Sc8Pt6SnGe in Fmm2 by r2SCAN => mean distance from Sn to its 9 nearest neighbours 2.897 Å